Calculated properties

| Formula | Symmetry | System | Functional | Remark | Result |
|---|---|---|---|---|---|
| GaV | Cmcm | - | DFT (PBEsol) | - | average volume per atom 14 Å³/atom |
| HgZnSTe | Pmm2 | - | HSE06 hybrid DFT | - | calculated minimum direct energy gap 0.539 eV |
| W2Pt2TiHf | Imm2 | - | HSE03 | - | K0 225 GPa |
| Ag4PtPd4 | I4/mmm | uniaxially strained by +2% along [001] | r2SCAN meta-GGA | - | minimum optical phonon frequency ω_min at the Γ point (imaginary modes negative) 97.24 1/cm |
| W3TiN4 | P-6m2 | - | DFT (PBEsol) | - | average volume per atom 10 Å³/atom |
| D019 Ir3Mo | - | - | DFT-LDA | - | density of states N(E) averaged over approximately EF ± 0.2 eV 0.599 states/eV per atom |
| B2 AlPt | Pm-3m | - | DFT (PBEsol) | without LO-TO splitting | highest Γ-point phonon frequency 226 1/cm |
| AlFrO2 | Fd-3m | - | DFT (PBEsol) | doubtful | harmonic average of the effective mass of holes over crystal directions 1.635 mₑ |
| AuBaGe | P-6m2 | - | r2SCAN meta-GGA | - | average volume per atom 28 Å³/atom |
| Cd2Sc3InO8 | R-3m | -3.6% biaxial strain in the (0001) plane | r2SCAN meta-GGA | - | strain-induced change in total energy 30.24 meV/atom; mean in-plane stress σ∥ (positive = tensile) -10.47 GPa |
| Mn5Ge | Cmmm | - | PET-OMat-S (machine-learned potential) | - | G_VRH 79.58 GPa; VRH Young's modulus 182.4 GPa; Poisson's ratio from the Hill-averaged bulk and shear moduli 0.146; vL (polycrystal) 4.831 km s⁻¹; aggregate shear-wave velocity VS 3.109 km s⁻¹; ΘD (elastic) 448.0 K |
| Zr2Se | P6_3/mmc | (11-20) plane strained biaxially by +1.5% | HSE06 hybrid DFT | without LO-TO splitting | highest Γ-point phonon frequency 238 1/cm |
| PbCaLi2Br6 | R3 | - | DFT (PBEsol) | - | elastic stiffness constant C13 15.47 GPa; elastic stiffness constant C33 30.48 GPa; elastic stiffness constant C44 10.80 GPa; Poisson's ratio from the Hill-averaged bulk and shear moduli 0.315; vL (polycrystal) 2.816 km s⁻¹; aggregate shear-wave velocity VS 1.463 km s⁻¹ |
| YCa2Ba | P4/mmm | - | MACE-MPA-0 (machine-learned potential) | doubtful: it relaxed to a cell whose proportions differ from the given one's by over 8% | minimum optical phonon frequency ω_min at the Γ point (imaginary modes negative) 51.46 1/cm |
| ICl3 | P-1 | external pressure of 2 GPa | HSE06+D3 | - | calculated band gap 2.7 eV |
| Zr3S4Se2 | Cm | - | vdW-DF-cx | doubtful: it includes the strain energy of another functional's geometry | E_form -1.7 eV per atom |